Calculated properties

MnCo4Ge6 (I-42m)
functional: r2SCAN meta-GGA
mean atomic volume: 14.4 Å³ per atom

Y2Zr7N10 (P6_3/mmc, No. 194)
functional: r2SCAN meta-GGA
G: 109 GPa
Young's modulus: 278 GPa

NbFeSn (F-43m, No. 216)
functional: r2SCAN meta-GGA
maximum local moment m_max: 1.79 Bohr magnetons
magnetisation μ0M: 0.21 T
absolute DOS spin polarization at EF: 100 %
energy of the lowest non-ferromagnetic order relative to the ferromagnetic state: 13 meV per magnetic atom

W7Tc5Zn2Si22 (Cmmm, No. 65), H interstitial (H_i)
functional: r2SCAN meta-GGA
binding energy of a single interstitial H atom: -1.33 eV
lattice volume expansion due to a single hydrogen interstitial: 3.7 Å3
H-induced change in net cell magnetic moment (one atom added): 0.00 Bohr magnetons

Ta2O5 (Fm-3m), Zr on Ta's site
functional: r²SCAN, against HSE06's band edges
donor level below the CBM: 3.57 eV
acceptor level above the VBM: 1.14 eV
trap depth of the deepest defect level, relative to the nearest band edge: 1.14 eV

Ti4C3Te (P6_3/mmc, No. 194)
functional: r2SCAN meta-GGA
G: 128 GPa
Young's modulus: 313 GPa

Li2MgMo6Se8 (P1, No. 1)
functional: r2SCAN meta-GGA
bulk modulus B: 56 GPa

RbNaSn2O2F6 (Pnma, No. 62)
functional: HSE06 hybrid DFT
calculated band gap: 4.83 eV

K2BeSiS4 (C2/c)
functional: r2SCAN meta-GGA
G: 20 GPa
Young's modulus: 51 GPa

Nb2O2F3 (C2/c)
functional: r²SCAN+rVV10
theoretical density: 5.12 g/cm3
E_hull (compound itself excluded from the hull): -27 meV/atom
cohesive energy of the solid: 6.18 eV atom⁻¹

Ba2Y2Sc6In4O3 (I4mm)
functional: r2SCAN meta-GGA
mean atomic volume: 23.0 Å³ per atom

Hf3Pt2B4 (Immm, No. 71)
functional: r2SCAN meta-GGA
net magnetic moment μ: 0.00 μB per atom